We ran PBEsol on 4H-Ag (P63/mmc) (r2SCAN structure) and found that its areal ballistic conductance for transport normal to the (0001) plane is 0.843 ×10¹⁵ S/m², its areal ballistic conductance for transport normal to the (10-10) plane is 0.845 ×10¹⁵ S/m², its areal ballistic conductance for transport normal to the (11-20) plane is 0.906 ×10¹⁵ S/m² and its areal ballistic conductance for transport normal to the (10-11) plane is 0.851 ×10¹⁵ S/m².